DFT results

r2SCAN+rVV10 gives the reaction SiH3Cl(g) → SiH3* + Cl* (dissociative adsorption) at the two atoms of one dimer (bare Si and bare Si) on otherwise Cl-passivated Si(001)-(2 × 1) surface (periodic cell with a 2.36 nm² cross section) a length of the new Si-Si bond in the product of 2.36 Å and a length of the new Cl-Si bond in the product of 2.06 Å.